Within r2SCAN-D4/SMD//B3LYP-D4, Si-Si bond cleavage in Si(SiH3)F2-SiH3 (a cluster model of silicon) by HF2⁻ in aqueous solution (explicit solvation by 3 further H2O, 1 mol dm⁻³ etchant, by an associative mechanism) (remark: this method missed its lab check) is found to have a Gibbs energy ΔG of the post-reactive complex relative to the reactants at infinite separation (25 °C) of -132.8 kJ/mol.
an O vacancy plus added NH near the interface between amorphous HfO2 and the amorphous In2O3 beneath it (d_int = 0.0 Å (in a-HfO2, from interface #1)) was studied in HSE06 (remark: one site in one model), where its total spin moment in charge state 0 equals 0.00 μB.
Mg at the Σ5 (310)[001] symmetric tilt grain boundary in fcc Cu (one solute atom per 0.81 nm²) was studied in GGA-PBEsol (remark: only its sign in r2SCAN was checked against measurements), where its change in ideal work of separation per segregant atom, Rice-Wang thermodynamic model, segregant at its most favourable site on either fracture surface (negative if embrittling) equals -0.03 eV.
Within r2SCAN+rVV10 with spin–orbit coupling, Mo-site Pt in free-standing 2H-MoTe2 single layer (remark: such values missed their lab check) is found to have a (0/-) CTL above the VBM of 0.73 eV, a (0/-) CTL below the CBM of 0.31 eV, a Fermi-level position of the 0/-1 charge-state transition, with the vacuum level as zero of -4.22 eV, a (-/2-) CTL above the VBM of 1.28 eV, a (-/2-) CTL below the CBM of -0.24 eV and a Fermi-level position of the -1/-2 charge-state transition, with the vacuum level as zero of -3.66 eV.
Within optB88-vdW//rev-vdW-DF2, CNH2* → NH2* + C* on W(110) (remark: the same calculation in rev-vdW-DF2 missed its lab check) is found to have an ETS − EIS, with the adsorbed reactant as initial state of 0.91 eV.
Within HSE06 + Boltzmann transport with a constant mean free path, V8N [#136] (r2SCAN-relaxed structure) (remark: not checked against measurements) is found to have a transverse orbital magnetoresistance ratio averaged over three axes for field times mean free path of 100 T nm of 3.6 %, a transverse orbital magnetoresistance ratio averaged over three axes for field times mean free path of 1000 T nm of 71 %, an orbital Δρ/ρ (B ∥ I, three-axis average, Bℓ = 100 T nm) of 1.4 % and an orbital Δρ/ρ (B ∥ I, three-axis average, Bℓ = 1000 T nm) of 23 %.
Within r2SCAN+rVV10, the band of the bend of OH bonded to two Zr (the lower in wavenumber of 2 such; 3 modes per cell) on OH-covered monoclinic ZrO2(-111) (2.3 terminal OH nm⁻², 2.3 bridging OH nm⁻², 2.3 H2O nm⁻²) (computational cell 1.3 nm² in area) is found to have a contrib. of named motion to band of 79 %.
Within r2SCAN+rVV10 on rescaled rev-vdW-DF2 geometries, O-substituted C54-TiSi2(131) (one Ti site, 0.6 Å below the Si/Ti-terminated surface) (O relaxes to an off-site position, axes chosen so that a < b < c) (remark: the same calculation in rev-vdW-DF2 missed its lab check on pure metals; metastable, as the impurity lies lower away from the site) is found to have a ΔE for host + H2O(g) → host with O replacing one Ti + H2(g) + Ti(s) of 1.45 eV and a segregation energy relative to the equivalent site 4.6 Å below the surface (negative if this site is favored) of -2.08 eV.
substitutional W on the Mo site with an adjacent H adatom in freestanding single-layer 2H-MoSe2 was studied in dielectric-dependent range-separated hybrid r2SCAN (remark: the same atoms are lower as another defect; such values missed their lab check), where its (+/0) CTL above the VBM equals 1.11 eV, its (+/0) CTL below the CBM equals 1.32 eV, its Fermi-level position of the +1/0 charge-state transition, with the vacuum level as zero equals -4.87 eV, its (0/-) CTL above the VBM equals 2.00 eV, its (0/-) CTL below the CBM equals 0.44 eV and its Fermi-level position of the 0/-1 charge-state transition, with the vacuum level as zero equals -3.99 eV.
the gas-phase dissociation TeCl(NHMe) → TeCl + NHMe was studied in ωB97M-V//ωB97X-D3(BJ) (remark: not checked against measurements), where its BDE at 0 K equals 2.14 eV.
the reaction Ru(tmm)* → Ru(CH2C(CH)CH2)* + H* on Ru(0001) precovered with 11.8 O per nm² (1.02 nm² cell, tmm: trimethylenemethane) was studied in rev-vdW-DF2 (remark: this method missed its lab check on clean surfaces' barriers; the layer rearranges into a higher form than its reference, and a lower one may exist; it binds differently on the clean surface), where its TS energy shift, covered minus clean surface, gas-referenced equals 2.53 eV.
Within B2GP-PLYP-D3(BJ)//ωB97X-D3(BJ), gaseous MnMe(CO)4 (name: tetracarbonyl(methyl)manganese) (remark: not checked against measurements; a ground state's spin is unsure) is found to have an adiabatic ionization energy (AIE) of 9.00 eV.
atomic nitrogen on hydrogen-terminated germanium (100) (2×1) with one hydrogen per dimer atom (areal density of adsorbates: 0.78 nm⁻²) was studied in r2SCAN+rVV10 (remark: at best metastable, as a reacted form is lower in r2SCAN+rVV10; a bond of the surface opens), where its surface distortion energy equals 1.09 eV, its ΔE_int of the deformed adsorbate and slab equals -4.35 eV, its non-local van der Waals contribution to the adsorption energy equals -0.07 eV, its change in vibrational zero-point energy (ZPE) due to adsorption equals 0.07 eV and its highest harmonic wavenumber of the adsorbate equals 834 1/cm.
HCHO on clean Si(100)-p(2×2) with buckled dimers (molecular adsorbate, areal density 0.85 nm⁻²) was studied in r2SCAN+rVV10 (remark: this method missed its lab check), where its adsorbate binding energy Eb (more negative = stronger binding) equals -2.68 eV.
Within r2SCAN-D4/SMD//B3LYP-D4 with 12 explicit outer waters, the reaction [Sn(OH)2(H2O)](aq) ⇌ [Sn(OH)3]⁻(aq) + H⁺(aq) (remark: the same calculation in ωB97M-V/SMD missed its lab check; the method's mean absolute error on like measurements is 2.6 log units) is found to have a pKa value at 25 °C of 4.9.
N on O's site in bixbyite In2O3 [Ia-3] (charge +3, spin 1, about C1 symmetry, nucleus: In with 5 O at 2.09 to 2.19 Å, 2.62 Å from the atom with the most spin) was studied in r2SCAN on HSE06 geometries, where its CQ(¹¹⁵In) equals 280 MHz and its net unpaired spin inside the atomic Voronoi polyhedron equals 0.010 electrons.